Calculated properties

With r2SCAN, we obtain for TaTiC₂ (space group P4/mmm, tetragonal) a linear strain along a (%) per 1% increase in volume of 0.34 and a percentage change in lattice constant c for a volume change of 1% of 0.33.

With r2SCAN, we obtain for SmCo2In (space group Pmma) a linear strain along a (%) per 1% increase in volume of 0.40, a per cent change in b-axis length for a unit-cell volume change of 1 per cent of 0.18 and a percentage change in lattice constant c for a volume change of 1% of 0.42.

With r2SCAN, we obtain for Tb3Mn3Ga2Si (space group P-62m) a linear strain along a (%) per 1% increase in volume of 0.36 and a percentage change in lattice constant c for a volume change of 1% of 0.29.

With r2SCAN, we obtain for SnSrSiO₅ (space group C2/c, monoclinic) a linear strain along a (%) per 1% increase in volume of 0.48, a per cent change in b-axis length for a unit-cell volume change of 1 per cent of 0.18 and a percentage change in lattice constant c for a volume change of 1% of 0.42.

With r2SCAN, we obtain for Fe₅B₂ (space group Cmmm, orthorhombic) a linear strain along a (%) per 1% increase in volume of 0.28, a per cent change in b-axis length for a unit-cell volume change of 1 per cent of 0.39 and a percentage change in lattice constant c for a volume change of 1% of 0.33.

Calculations on CrMnCuS₄ (space group Imma, orthorhombic) with r2SCAN yield a linear strain along a (%) per 1% increase in volume of 0.36, a per cent change in b-axis length for a unit-cell volume change of 1 per cent of 0.33 and a percentage change in lattice constant c for a volume change of 1% of 0.31.

With r2SCAN, we obtain for ZnMg₄O₅ (space group C2/m, monoclinic) a linear strain along a (%) per 1% increase in volume of 0.33, a per cent change in b-axis length for a unit-cell volume change of 1 per cent of 0.34 and a percentage change in lattice constant c for a volume change of 1% of 0.33.

Calculations on AlCdCuTe₃ (space group Cm, monoclinic) with r2SCAN+rVV10 yield a linear strain along a (%) per 1% increase in volume of 0.33, a per cent change in b-axis length for a unit-cell volume change of 1 per cent of 0.35 and a percentage change in lattice constant c for a volume change of 1% of 0.32.

Calculations on Ga₂SrSe₂S₂ (space group Cccm, orthorhombic) with r2SCAN+rVV10 yield a linear strain along a (%) per 1% increase in volume of 0.18, a per cent change in b-axis length for a unit-cell volume change of 1 per cent of 0.42 and a percentage change in lattice constant c for a volume change of 1% of 0.40.

Calculations on Ir₂YB₂ (space group Fddd, orthorhombic) with r2SCAN yield a linear strain along a (%) per 1% increase in volume of 0.55, a per cent change in b-axis length for a unit-cell volume change of 1 per cent of 0.26 and a percentage change in lattice constant c for a volume change of 1% of 0.19.

With r2SCAN, we obtain for RuSiP₃O₁₁ (space group R3̄c, rhombohedral) a linear strain along a (%) per 1% increase in volume of 0.41 and a percentage change in lattice constant c for a volume change of 1% of 0.18.

With r2SCAN, we obtain for PdBi (space group P63/mmc) a linear strain along a (%) per 1% increase in volume of 0.33 and a percentage change in lattice constant c for a volume change of 1% of 0.34.

Calculations on ErB₂C₂ (space group P4/mbm, tetragonal) with r2SCAN yield a linear strain along a (%) per 1% increase in volume of 0.19 and a percentage change in lattice constant c for a volume change of 1% of 0.62.

Calculations on GdSF (gadolinium fluorosulfide) (space group P4/nmm, tetragonal) with r2SCAN yield a linear strain along a (%) per 1% increase in volume of 0.32 and a percentage change in lattice constant c for a volume change of 1% of 0.36.

With r2SCAN+rVV10, we obtain for ZrSe₂ (zirconium diselenide) (space group R3̄m, rhombohedral) a linear strain along a (%) per 1% increase in volume of 0.14 and a percentage change in lattice constant c for a volume change of 1% of 0.72.

With r2SCAN, we obtain for SrRb₂P₂O₇ (space group C2/c, monoclinic) a linear strain along a (%) per 1% increase in volume of 0.26, a per cent change in b-axis length for a unit-cell volume change of 1 per cent of 0.32 and a percentage change in lattice constant c for a volume change of 1% of 0.39.

Calculations on LaGaOSe2 (space group Pca21) with r2SCAN yield a linear strain along a (%) per 1% increase in volume of 0.32, a per cent change in b-axis length for a unit-cell volume change of 1 per cent of 0.42 and a percentage change in lattice constant c for a volume change of 1% of 0.27.

With r2SCAN, we obtain for Zn₅TeSe₄ (space group I4̄m2, tetragonal) a linear strain along a (%) per 1% increase in volume of 0.33 and a percentage change in lattice constant c for a volume change of 1% of 0.34.

With r2SCAN, we obtain for Cs2KAl3F12 (space group R-3m) a linear strain along a (%) per 1% increase in volume of 0.21 and a percentage change in lattice constant c for a volume change of 1% of 0.58.

With r2SCAN, we obtain for GaF3 (space group R-3c) a linear strain along a (%) per 1% increase in volume of 0.51 and a percentage change in lattice constant c for a volume change of 1% of -0.02.

Calculations on BaV₂O₆ (barium metavanadate) (space group C222, orthorhombic) with r2SCAN yield a linear strain along a (%) per 1% increase in volume of 0.17, a per cent change in b-axis length for a unit-cell volume change of 1 per cent of 0.44 and a percentage change in lattice constant c for a volume change of 1% of 0.39.

Calculations on WSeS (space group P-6m2) with r2SCAN+rVV10 yield a linear strain along a (%) per 1% increase in volume of 0.11 and a percentage change in lattice constant c for a volume change of 1% of 0.78.

Calculations on Ga₄CdSb₄Se (space group R3m, rhombohedral) with r2SCAN+rVV10 yield a linear strain along a (%) per 1% increase in volume of 0.34 and a percentage change in lattice constant c for a volume change of 1% of 0.32.

Calculations on La2IrIn8 (space group P4/mmm) with r2SCAN yield a linear strain along a (%) per 1% increase in volume of 0.32 and a percentage change in lattice constant c for a volume change of 1% of 0.36.